Computed values

- scandium molybdate(01-12) surface [R-3c, No. 167]: r²SCAN (remark: may be polar) specific surface energy 1.4 J m⁻²
- ruthenium indium antimonide (Ru$_3$In$_2$Sb$_5$) [I-43m, No. 217]: r²SCAN+rVV10 modulus of rigidity 83 GPa, Young's modulus 206 GPa
- CuSc2AsS2 [R3m]: HSEsol magnetic moment 0.0 μB per atom
- Tl2Hg2Cd4Te7 [P42nm], temperature: 300: Boltzmann equation in PET-MAD, on a structure that the potential relaxed and DFT didn't average phonon linewidth as a percentage of frequency at 300 K from a BTE calculation with a machine learning potential (MLP) 10.54 %
- HfTiB2 [Pmc21]: r²SCAN K$_0$ 207 GPa
- lithium lanthanum titanium oxide (LiLa$_3$Ti$_2$O$_9$) [P2$_1$/c, No. 14]: HSE06 (remark: without LO-TO splitting) top zone-centre optical mode 738 1/cm
- tungstenite (tungsten disulphide) [P6$_3$/mmc, No. 194], temperature: 300, mass of: W, mass: 96.0: Boltzmann equation in r²SCAN+rVV10, with W's mass set to 96 off-diagonal share of the phonon thermal conductivity at 300 K from r2SCAN Boltzmann transport with one atomic species assigned a different mass 0.00 %, 4-phonon to total scattering rate ratio τ$_{4ph}$⁻¹/τ$_{tot}$⁻¹ for heat-carrying modes with one element's mass rescaled (phonon BTE, r2SCAN, 300 K) 2.0 %, κ-weighted median phonon MFP at 300 K with mass substitution on one element (Boltzmann transport, r2SCAN meta-GGA) 213.0 nm, κ$_{ph}$,a (300 K, r2SCAN BTE, modified mass for one atomic species) 136.11 W/(m K), phonon thermal conductivity along the b axis at T = 300 K from r²SCAN Boltzmann transport calculations with the mass of one atomic species modified 136.11 W/(m K), phonon thermal conductivity in the c direction at 300 K from the BTE with r2SCAN force constants and one element assigned a different mass 2.19 W/(m K)
- Li2Ti5N7 [C2/m], double counting: following, bands: r2scan, kelvin: 600, wavelength: 5000: r²SCAN+DMFT at 600 K with no U on the anions, paramagnetic, from the conductivity under 0.5 eV ħω_p (DMFT, σ(ω) integrated from 0 to 0.5 eV) 3.05 eV